First-principles data

amorphous SiO2–Sc2O3 (89.5 mol% SiO2, 10.5 mol% Sc2O3)
functional: DFT-r2SCAN
remark: a learned potential made the glass
ΔEf: -3.013 eV atom⁻¹

amorphous As22Se40.6Te37.4
functional: r2SCAN+D3
remark: a learned potential made the glass
ΔEf: 0.047 eV atom⁻¹

amorphous Si0.45Y0.39Ta0.16O1.26N0.42
functional: DFT-r2SCAN
remark: a learned potential made the glass
ΔEf: -2.757 eV atom⁻¹

amorphous La2O3–SiO2–Al2O3 (29.4 mol% La2O3, 52.9 mol% SiO2, 17.6 mol% Al2O3)
functional: DFT-r2SCAN
remark: a learned potential made the glass
ΔEf: -3.323 eV atom⁻¹

amorphous La2O3–SiO2–Al2O3 (32.4 mol% La2O3, 56.1 mol% SiO2, 11.5 mol% Al2O3)
functional: DFT-r2SCAN
remark: a learned potential made the glass
ΔEf: -3.351 eV atom⁻¹

amorphous Ga12Ge31Te13.7Se43.3 (at.%)
functional: r2SCAN+D3
remark: a learned potential made the glass
ΔEf: -0.228 eV atom⁻¹

amorphous Si0.43La0.37Ta0.2O0.98N0.62
functional: DFT-r2SCAN
remark: a learned potential made the glass
ΔEf: -2.466 eV atom⁻¹

amorphous Si19As22S59 (at.%)
functional: r2SCAN+D3
remark: a learned potential made the glass
ΔEf: -0.403 eV atom⁻¹

amorphous Si69Y23La8 oxide
functional: DFT-r2SCAN
remark: a learned potential made the glass
ΔEf: -3.171 eV atom⁻¹

amorphous La2O3–SiO2–TiO2 (32.5 mol% La2O3, 59.6 mol% SiO2, 7.9 mol% TiO2)
functional: DFT-r2SCAN
remark: a learned potential made the glass
ΔEf: -3.370 eV atom⁻¹

amorphous Si20Te80
functional: r2SCAN+D3
remark: a learned potential made the glass
ΔEf: 0.050 eV atom⁻¹

amorphous Ga10Sb11S79 (at.%)
functional: r2SCAN+D3
remark: a learned potential made the glass
ΔEf: -0.150 eV atom⁻¹

amorphous SiO2–La2O3 (93 mol% SiO2, 7 mol% La2O3)
functional: DFT-r2SCAN
remark: a learned potential made the glass
ΔEf: -3.018 eV atom⁻¹

amorphous Ge12Si9As20Te19.5Se39.5 (at.%)
functional: r2SCAN+D3
remark: a learned potential made the glass
ΔEf: -0.104 eV atom⁻¹

amorphous Ge35S65 (at.%)
functional: r2SCAN+D3
remark: a learned potential made the glass
ΔEf: -0.274 eV atom⁻¹

amorphous Ge15Si7As35Te43 (at.%)
functional: r2SCAN+D3
remark: a learned potential made the glass
ΔEf: 0.077 eV atom⁻¹